Hf8In2C3N3 (space group P-3m1) | r2SCAN | bare intraband plasma frequency ħω_p: 2.85 eV | lowest bare plasma energy over all polarisations: 1.98 eV | lowest plasmon energy: 16.88 eV | solar absorptance αs (opaque): 44 % | VLT (10 nm film): 23 % | hyperbolic bandwidth: 0.00 eV
YNiGa2 (space group Cmmm, No. 65) | r2SCAN | bare intraband plasma frequency ħω_p: 5.03 eV | lowest bare plasma energy over all polarisations: 2.42 eV | lowest plasmon energy: 14.24 eV | localised surface plasmon Q factor (−ε1/ε2) for 633 nm light: 0.36 | solar absorptance αs (opaque): 42 % | VLT (10 nm film): 38 %
Ca2IrPtGe4 (space group Amm2, No. 38) | r2SCAN | bare intraband plasma frequency ħω_p: 4.68 eV | lowest bare plasma energy over all polarisations: 4.07 eV | lowest plasmon energy: 16.51 eV | solar absorptance αs (opaque): 46 % | VLT (10 nm film): 33 % | hyperbolic bandwidth: 0.00 eV
Sn2Sb (space group I4/mmm) | r2SCAN+rVV10 | bare intraband plasma frequency ħω_p: 8.58 eV | lowest bare plasma energy over all polarisations: 7.27 eV | lowest plasmon energy: 14.16 eV | localised surface plasmon Q factor (−ε1/ε2) for 633 nm light: 0.75 | solar absorptance αs (opaque): 17 % | VLT (10 nm film): 8 %
TiIrSn (space group Pnma) | r2SCAN | bare intraband plasma frequency ħω_p: 2.77 eV | lowest bare plasma energy over all polarisations: 2.70 eV | lowest plasmon energy: 16.77 eV | solar absorptance αs (opaque): 47 % | VLT (10 nm film): 18 % | hyperbolic bandwidth: 0.00 eV
ScFe6Si6 (space group P6/mmm, No. 191) | r2SCAN | bare intraband plasma frequency ħω_p: 2.12 eV | lowest bare plasma energy over all polarisations: 1.81 eV | lowest plasmon energy: 19.81 eV | solar absorptance αs (opaque): 47 % | VLT (10 nm film): 25 % | hyperbolic bandwidth: 0.00 eV
Ni5Al3 (space group Cmmm, No. 65) | r2SCAN | bare intraband plasma frequency ħω_p: 4.05 eV | lowest bare plasma energy over all polarisations: 3.36 eV | lowest plasmon energy: 19.14 eV | localised surface plasmon Q factor (−ε1/ε2) for 633 nm light: 0.50 | solar absorptance αs (opaque): 39 % | VLT (10 nm film): 29 %
Zr2RhIr3Si4 (space group P-4m2, No. 115) | r2SCAN | bare intraband plasma frequency ħω_p: 3.72 eV | lowest bare plasma energy over all polarisations: 2.51 eV | lowest plasmon energy: 21.48 eV | solar absorptance αs (opaque): 48 % | VLT (10 nm film): 24 % | hyperbolic bandwidth: 0.00 eV
La6Ag5Sn (space group Immm, No. 71) | r2SCAN | bare intraband plasma frequency ħω_p: 2.60 eV | lowest bare plasma energy over all polarisations: 2.41 eV | lowest plasmon energy: 11.10 eV | localised surface plasmon Q factor (−ε1/ε2) for 633 nm light: 0.35 | solar absorptance αs (opaque): 42 % | VLT (10 nm film): 37 %
Y2Ag5Zn12 (space group R-3m, No. 166) | r2SCAN | bare intraband plasma frequency ħω_p: 4.51 eV | lowest bare plasma energy over all polarisations: 4.30 eV | lowest plasmon energy: 11.01 eV | localised surface plasmon Q factor (−ε1/ε2) for 633 nm light: 0.71 | solar absorptance αs (opaque): 30 % | VLT (10 nm film): 31 %
NiS (space group P42/mnm, No. 136) | r2SCAN | bare intraband plasma frequency ħω_p: 4.14 eV | lowest bare plasma energy over all polarisations: 3.38 eV | lowest plasmon energy: 3.71 eV | photon-energy span of the clear window above the plasmon: 0.00 eV | localised surface plasmon Q factor (−ε1/ε2) for 633 nm light: 0.95 | solar absorptance αs (opaque): 34 %
BaAg2In2 (space group I4/mmm, No. 139) | r2SCAN | bare intraband plasma frequency ħω_p: 5.35 eV | lowest bare plasma energy over all polarisations: 3.82 eV | lowest plasmon energy: 9.52 eV | localised surface plasmon Q factor (−ε1/ε2) for 633 nm light: 1.4 | solar absorptance αs (opaque): 30 % | VLT (10 nm film): 42 %
Pa3Be2Si4 (space group C2/m, No. 12) | r2SCAN | bare intraband plasma frequency ħω_p: 3.17 eV | lowest bare plasma energy over all polarisations: 2.83 eV | lowest plasmon energy: 16.69 eV | solar absorptance αs (opaque): 45 % | VLT (10 nm film): 30 % | hyperbolic bandwidth: 0.00 eV
beta-PaH3 | r2SCAN | bare intraband plasma frequency ħω_p: 2.22 eV | lowest plasmon energy: 16.13 eV | solar absorptance αs (opaque): 54 % | VLT (10 nm film): 52 % | mean imaginary part of the interband dielectric function from 800 to 2500 nm: 22
SrAgAuIn (space group R3m, No. 160) | r2SCAN | bare intraband plasma frequency ħω_p: 5.83 eV | lowest bare plasma energy over all polarisations: 4.10 eV | lowest plasmon energy: 8.50 eV | localised surface plasmon Q factor (−ε1/ε2) for 633 nm light: 1.8 | solar absorptance αs (opaque): 32 % | VLT (10 nm film): 57 %
Zn2Al3 (space group C2/m) | r2SCAN | bare intraband plasma frequency ħω_p: 9.32 eV | lowest bare plasma energy over all polarisations: 8.46 eV | lowest plasmon energy: 14.65 eV | localised surface plasmon Q factor (−ε1/ε2) for 633 nm light: 1.9 | solar absorptance αs (opaque): 10 % | VLT (10 nm film): 9 %
Y6SiP2Te3 (space group C2/m) | r2SCAN+rVV10 | bare intraband plasma frequency ħω_p: 3.61 eV | lowest bare plasma energy over all polarisations: 2.72 eV | lowest plasmon energy: 16.07 eV | solar absorptance αs (opaque): 64 % | VLT (10 nm film): 49 % | hyperbolic bandwidth: 0.26 eV
BaAlSn2 (space group Cmcm) | r2SCAN | bare intraband plasma frequency ħω_p: 4.55 eV | lowest bare plasma energy over all polarisations: 1.17 eV | lowest plasmon energy: 11.21 eV | solar absorptance αs (opaque): 42 % | VLT (10 nm film): 22 % | hyperbolic bandwidth: 0.55 eV
Ni3IrSi2 (space group Pmc21, No. 26) | r2SCAN | bare intraband plasma frequency ħω_p: 2.91 eV | lowest bare plasma energy over all polarisations: 2.08 eV | lowest plasmon energy: 22.14 eV | solar absorptance αs (opaque): 47 % | VLT (10 nm film): 25 % | hyperbolic bandwidth: 0.00 eV
Ba2AlBi2 (space group Ibam, No. 72) | r2SCAN+rVV10 | bare intraband plasma frequency ħω_p: 2.18 eV | lowest bare plasma energy over all polarisations: 1.81 eV | lowest plasmon energy: 9.73 eV | solar absorptance αs (opaque): 63 % | VLT (10 nm film): 38 % | hyperbolic bandwidth: 0.00 eV
Sr2Ni2GeN (space group Immm, No. 71) | r2SCAN | bare intraband plasma frequency ħω_p: 3.41 eV | lowest bare plasma energy over all polarisations: 1.11 eV | lowest plasmon energy: 12.57 eV | solar absorptance αs (opaque): 51 % | VLT (10 nm film): 38 % | hyperbolic bandwidth: 0.41 eV
MnAlO4 (space group I41md) | r2SCAN+U | bare intraband plasma frequency ħω_p: 0.94 eV | lowest bare plasma energy over all polarisations: 0.83 eV | lowest plasmon energy: 7.76 eV | solar absorptance αs (opaque): 75 % | VLT (10 nm film): 69 % | hyperbolic bandwidth: 0.00 eV
Ca2Au2In (space group P4/mbm, No. 127) | r2SCAN | bare intraband plasma frequency ħω_p: 4.86 eV | lowest plasmon energy: 10.67 eV | localised surface plasmon Q factor (−ε1/ε2) for 633 nm light: 0.58 | solar absorptance αs (opaque): 32 % | VLT (10 nm film): 36 % | hyperbolic bandwidth: 0.00 eV
Ni2PdTe3 (space group P21/m, No. 11) | r2SCAN+rVV10 | bare intraband plasma frequency ħω_p: 3.26 eV | lowest bare plasma energy over all polarisations: 2.69 eV | lowest plasmon energy: 17.20 eV | localised surface plasmon Q factor (−ε1/ε2) for 633 nm light: 0.62 | solar absorptance αs (opaque): 40 % | VLT (10 nm film): 39 %
BaYPd8B2 (space group P6/mmm, No. 191) | r2SCAN | bare intraband plasma frequency ħω_p: 3.42 eV | lowest bare plasma energy over all polarisations: 2.73 eV | lowest plasmon energy: 5.66 eV | localised surface plasmon Q factor (−ε1/ε2) for 633 nm light: 0.06 | solar absorptance αs (opaque): 42 % | VLT (10 nm film): 24 %
NbRh2Pd (space group P4/mmm, No. 123) | r2SCAN | bare intraband plasma frequency ħω_p: 4.78 eV | lowest bare plasma energy over all polarisations: 4.64 eV | lowest plasmon energy: 9.49 eV | solar absorptance αs (opaque): 36 % | VLT (10 nm film): 8 % | hyperbolic bandwidth: 0.00 eV
Mg2PdZnGa (space group P21/m, No. 11) | r2SCAN | bare intraband plasma frequency ħω_p: 5.37 eV | lowest bare plasma energy over all polarisations: 4.36 eV | lowest plasmon energy: 13.13 eV | localised surface plasmon Q factor (−ε1/ε2) for 633 nm light: 0.69 | solar absorptance αs (opaque): 29 % | VLT (10 nm film): 25 %
YPdAl (space group Pnma) | r2SCAN | bare intraband plasma frequency ħω_p: 3.50 eV | lowest bare plasma energy over all polarisations: 2.81 eV | lowest plasmon energy: 14.01 eV | localised surface plasmon Q factor (−ε1/ε2) for 633 nm light: 0.12 | solar absorptance αs (opaque): 40 % | VLT (10 nm film): 26 %
Zr2Ti2SbAs (space group I4mm, No. 107) | r2SCAN | bare intraband plasma frequency ħω_p: 3.30 eV | lowest bare plasma energy over all polarisations: 1.93 eV | lowest plasmon energy: 18.02 eV | solar absorptance αs (opaque): 45 % | VLT (10 nm film): 26 % | hyperbolic bandwidth: 0.00 eV
Sr2MgAg3Ge4 (space group P-4m2, No. 115) | r2SCAN | bare intraband plasma frequency ħω_p: 4.43 eV | lowest bare plasma energy over all polarisations: 3.15 eV | lowest plasmon energy: 12.66 eV | localised surface plasmon Q factor (−ε1/ε2) for 633 nm light: 0.79 | solar absorptance αs (opaque): 39 % | VLT (10 nm film): 53 %
La2ScIn3 (space group P4/mmm, No. 123) | r2SCAN | bare intraband plasma frequency ħω_p: 3.18 eV | lowest bare plasma energy over all polarisations: 2.50 eV | lowest plasmon energy: 11.86 eV | localised surface plasmon Q factor (−ε1/ε2) for 633 nm light: 0.20 | solar absorptance αs (opaque): 41 % | VLT (10 nm film): 24 %
ScCo2Ga3 (space group P6/mmm, No. 191) | r2SCAN | bare intraband plasma frequency ħω_p: 2.51 eV | lowest bare plasma energy over all polarisations: 2.16 eV | lowest plasmon energy: 16.12 eV | localised surface plasmon Q factor (−ε1/ε2) for 633 nm light: 0.05 | solar absorptance αs (opaque): 47 % | VLT (10 nm film): 33 %